{"compound": "HfO2", "system": "Hf recoil, monoclinic baddeleyite structure, axes a < b < c, β = 99°, bonded to 7 O, 192-atom cell at 0 K, kicked about 3° off the line of one of its bonds, towards that neighbour, 3° from pointing at a bonded neighbour, 112° from the c axis, on a line that passes 0.2 Å from the O atom 2.0 Å ahead", "method": "r²SCAN molecular dynamics", "remark": "this method missed its lab check in oxides; from the kinematics of one head-on collision with a free atom", "minimum Xe ion energy to give the threshold recoil (for any lasting damage) [eV]": 50.3, "minimum electron energy to give the threshold recoil (for any lasting damage) [keV]": 1570}
{"compound": "WSe2", "system": "recoiling Se atom, 2H polytype, bonded to 3 W, 150-atom cell at 0 K, at r2SCAN+rVV10's lattice, kicked along [-0.18 -0.82 1 0.12], 50° from pointing at a bonded neighbour, on a line that passes 0.8 Å from the W atom 4.1 Å ahead", "method": "r²SCAN molecular dynamics", "remark": "not checked against measurements; from the kinematics of one head-on collision with a free atom", "minimum Xe ion energy to give the threshold recoil (for any lasting damage) [eV]": 52.3, "minimum electron energy to give the threshold recoil (for any lasting damage) [keV]": 927}